With r2SCAN, we obtain for Mg2SnSiN4 (P21) (remark: doubtful) a hole mass (harmonic mean over directions) of 1.855 m_e.

Calculations on a sheet of W₂MoTeS₃Se₂ with PBEsol yield a hole mass (harmonic mean over directions) of 0.545 m_e and an energy of mixing from W2MoS4Se2 and W2MoTe4Se2 as such sheets of 3.469 meV/atom.

Calculations on Ag₃TeS₃Cl (R3m) with AM05 yield a hole mass (harmonic mean over directions) of 0.928 m_e.

Calculations on B₄PN₃ (P-43m) with LDA yield a hole mass (harmonic mean over directions) of 0.422 m_e.

Calculations on K₂Li₂HfTiN₄ (I-42m) with mBJ yield a hole mass (harmonic mean over directions) of 1.374 m_e.

Calculations on GeBiSbTe₄ (R3m) with vdW-DF-cx (remark: doubtful: the gap is so narrow that the bands may be inverted) yield a hole mass (harmonic mean over directions) of 0.199 m_e.

With optB88-vdW, we obtain for SiGe₃C₂O₄ (C2) (remark: doubtful) a hole mass (harmonic mean over directions) of 0.786 m_e.

With PBEsol, we obtain for KNaTaNbO₆ (F-43m) (remark: doubtful) a hole mass (harmonic mean over directions) of 1.512 m_e.